Computed values

LDA run on δ-MoN (space group P6₃mc, hexagonal) finished: DOS near EF (about ±0.4 eV) = 0.402 states/eV per atom
r2SCAN+rVV10 run on tantalum cobalt selenide (TaCoSe₅) (space group Cmcm, orthorhombic), +2.25% [100] uniaxial strain, lateral dimensions fixed finished: DOS near EF (about ±0.4 eV) = 0.611 states/eV per atom, elastic strain energy = 4.241 meV atom⁻¹, σ (uniaxial, tension positive) = 2.837 GPa
r2SCAN run on GaAl₂Zn₃Au₃Ti₃ (space group P1̄, triclinic) finished: DOS near EF (about ±0.4 eV) = 0.550 states/eV per atom
vdW-DF2 run on Hf2TaNbS8 (space group P3m1) finished: DOS near EF (about ±0.4 eV) = 0.401 states/eV per atom
PBEsol run on iridium chromium bismuth oxide (IrCr₂BiO₈) (space group Cmmm, orthorhombic) finished: DOS near EF (about ±0.4 eV) = 0.387 states/eV per atom, spin polarisation in the vicinity of the Fermi level = 49.11 %, highest spin moment of any atom = 2.128 μ_B
rVV10 run on C₆H₈N₈S₈ (space group C2/m, monoclinic), at 3 gigapascals finished: DOS near EF (about ±0.4 eV) = 0.125 states/eV per atom
PBEsol run on WMnFeGa intermetallic (space group P4₂22, tetragonal) finished: DOS near EF (about ±0.4 eV) = 0.597 states/eV per atom, E − E(F4̄3m ordering) = 48.47 meV atom⁻¹
vdW-DF3-opt2 run on NbW intermetallic (space group Cmmm, orthorhombic) finished: DOS near EF (about ±0.4 eV) = 0.725 states/eV per atom
HLE17 run on vanadium tin selenide (V₂Sn₃Se₁₀) (space group P3̄m1, trigonal), at 4 gigapascals (remark: doubtful: the run may have ended in a false, metastable or unconverged electronic or spin state) finished: DOS near EF (about ±0.4 eV) = 0.352 states/eV per atom, spin polarisation in the vicinity of the Fermi level = 61.85 %, highest spin moment of any atom = 1.994 μ_B
PBEsol run on platinum bismuth nitride (Pt₂BiN₃) (space group P2₁, monoclinic) finished: DOS near EF (about ±0.4 eV) = 0.307 states/eV per atom
rSCAN run on Pb₅Ge₆C (space group Pm, monoclinic) finished: DOS near EF (about ±0.4 eV) = 0.389 states/eV per atom
SOGGA11 run on Pt2CoPdNi4Si4 (space group Amm2), -0.5% biaxial strain in the (001) plane finished: DOS near EF (about ±0.4 eV) = 0.428 states/eV per atom, elastic strain energy = 0.647 meV atom⁻¹, mean in-plane stress (negative in compression) = -1.370 GPa
HSE06 run on Rh₄Au₂Ni₅ intermetallic (space group P1̄, triclinic), fixed Co₂Rh₄Ni₅ cell finished: DOS near EF (about ±0.4 eV) = 0.373 states/eV per atom, spin polarisation in the vicinity of the Fermi level = -29.49 %, highest spin moment of any atom = 1.175 μ_B
r2SCAN run on Ca₂Cu intermetallic (space group Pnma, orthorhombic) finished: DOS near EF (about ±0.4 eV) = 0.673 states/eV per atom
PBEsol run on Hf2LuCo9 (space group R-3m) finished: DOS near EF (about ±0.4 eV) = 1.338 states/eV per atom, spin polarisation in the vicinity of the Fermi level = -45.61 %, highest spin moment of any atom = 1.373 μ_B
optB88-vdW run on C₁₈H₁₂AuS₁₂ (space group P1̄, triclinic) finished: DOS near EF (about ±0.4 eV) = 0.125 states/eV per atom
PBEsol run on CrPt9Au2 (space group P4/mmm), on the lattice of CrPt9Cu2 (remark: doubtful) finished: DOS near EF (about ±0.4 eV) = 1.062 states/eV per atom, highest spin moment of any atom = 2.080 μ_B
r2SCAN run on hafnium titanium nitride (HfTi₂N₃) (space group C2/m, monoclinic), (010) in-plane biaxial strain of +0.5% finished: DOS near EF (about ±0.4 eV) = 0.387 states/eV per atom, elastic strain energy = 0.892 meV atom⁻¹, mean in-plane stress (negative in compression) = 3.023 GPa
PBEsol run on Hg₄SeS (space group R3̄m, rhombohedral), fixed In₄SeS cell finished: DOS near EF (about ±0.4 eV) = 0.428 states/eV per atom
PBEsol run on vanadium molybdenum silicide (V₄MoSi₃) (space group I4/mcm, tetragonal) finished: DOS near EF (about ±0.4 eV) = 0.711 states/eV per atom
r2SCAN+rVV10 run on CdMnSn intermetallic (space group P4/nmm, tetragonal) (remark: not the ground state) finished: DOS near EF (about ±0.4 eV) = 0.462 states/eV per atom, highest spin moment of any atom = 4.074 μ_B
TASK run on titanium molybdenum germanide (TiMoGe) (space group Pnma, orthorhombic), +1% uniaxial strain parallel to [010] finished: DOS near EF (about ±0.4 eV) = 0.460 states/eV per atom
r2SCAN run on strontium lanthanum zinc silicide (SrLaZn₂Si₂) (space group P3̄m1, trigonal) finished: DOS near EF (about ±0.4 eV) = 0.352 states/eV per atom
BEEF-vdW run on HfNb2Pd15Si3 (space group Cmmm), +1.6% uniaxial strain along [010] finished: DOS near EF (about ±0.4 eV) = 0.659 states/eV per atom